unsupported (101) nanosheet comprising 6 cationic layers of t-HfO₂ (P42/nmc), bare slab with 2 Al replacing Hf in the second cation layer and 1 oxygen vacancy per 45 Å² in-plane cell, indices in the 3.6 × 3.6 × 5.2 Å basis by r²SCAN+rVV10 (remark: not checked against measurements; the doped film is only metastable) → solution energy (taking up corundum and giving off monoclinic HfO2) 0.646 eV per Al, change on doping in the vacuum-level step (face near the dopants minus far face) -0.84 eV